DFT results

the gas-phase dissociation 1-C4F8 → CF2CFCF2 + CF3, parent molecule: octafluoro-1-butene; PBE0-D3(BJ)//ωB97X-D3(BJ) (remark: not checked against measurements); bond dissociation energy at 0 K 3.37 eV
amorphous InGaZnO₄, In atom (bonded to 6 O; 2.28 Å from the defect) at an O vacancy (charge +2; the missing O was bonded to 1 In and 3 Zn; nearest metals Zn at 2.0 Å, Zn at 2.1 Å, In at 2.3 Å, Zn at 2.6 Å and In at 3.2 Å); LAK on r²SCAN geometries (remark: such values missed their lab check, which had only other elements; a learned potential made the glass); ¹¹⁵In nuclear quadrupole coupling constant (C_Q) 307 MHz
4-hydroxypent-3-en-2-one adsorbed on the bare Pt(111) surface, adsorbed as the whole molecule, 0.94 per square nanometre; r²SCAN+rVV10; deformation energy of the substrate 0.25 eV; E_def(adsorbate) 1.75 eV; interaction energy between the distorted adsorbate and distorted surface -3.52 eV; nonlocal correlation contribution to the adsorption energy (dispersion) -0.73 eV
quartz (silica) (No. 154), silicon-site cadmium, most stable configuration of each charge state; HSE (remark: the supercell may bias an open shell's anisotropy; it may have changed its form; not checked against measurements); defect level E(-1/-2) − Ev, (001) biaxial strain of +2% 3.178 eV